surface step RhO(hfac)* → Rh(hfac)* + O* on Rh(100), hfac: hexafluoroacetylacetonate / rev-vdW-DF2 / breaking Rh-O bond distance at the TS: 2.53 Å / modulus of the imaginary harmonic frequency of the transition structure on a rigid slab: 181 1/cm / transition-state net Bader charge of the adsorbate: -1.59 e / zero-point energy correction to the forward activation energy: -0.04 eV